First-principles data

| formula | space group | theory | result |
|---|---|---|---|
| SmSrLiS$_3$ | #12 | r2SCAN meta-GGA | average Li Bader charge 0.90 e; average Sr Bader charge 1.55 e; average Sm Bader charge 1.94 e; average S Bader charge -1.46 e |
| TiNb6Rh | Cmmm | r2SCAN meta-GGA | average volume per atom 17.2 Å3/atom |